Simulation summary

* Co2Pd (Immm): GGA-PBEsol DOS within ~0.4 eV of EF 1.085 states/eV per atom, spin polarisation in the vicinity of the Fermi level -68.60 %, max. atomic spin moment ms 1.780 Bohr magnetons
* LaMg2Al3 (P6/mmm): r²SCAN DOS within ~0.4 eV of EF 0.447 states/eV per atom
* Ca2InN (P21/m), sulfur dopant on a nitrogen site, on 1 of 8 sublattice sites: optB86b-vdW DOS within ~0.4 eV of EF 0.258 states/eV per atom
* TaWC (P3m1), neutral W-on-Ta antisite, 27-atom cell: r2SCAN+SOC DOS within ~0.4 eV of EF 0.356 states/eV per atom
* CSi3 (Cm): GGA-PBEsol DOS within ~0.4 eV of EF 0.193 states/eV per atom
* TiNb2N3 (Cmcm): r2SCAN+SOC DOS within ~0.4 eV of EF 0.369 states/eV per atom
* LaYSe2 (P4/mmm): WC DOS within ~0.4 eV of EF 0.514 states/eV per atom
* MgAg3 (I4/mmm), Li substituting for Mg, 1 in 8: LDA DOS within ~0.4 eV of EF 0.275 states/eV per atom
* CaAs3 (C2/m): GGA-PBEsol DOS within ~0.4 eV of EF 0.162 states/eV per atom
* ordered Pt2Ge0.5Si0.5 (C2/m), antimony dopant on a silicon site, on 1 of 4 sublattice sites: GGA-PBE DOS within ~0.4 eV of EF 0.277 states/eV per atom
* C15 NaAu2, cadmium dopant on a sodium site, on 1 of 8 sublattice sites: optB86b-vdW DOS within ~0.4 eV of EF 0.262 states/eV per atom
* Au2CdHfSn2 (R3m): GGA-PBE DOS within ~0.4 eV of EF 0.269 states/eV per atom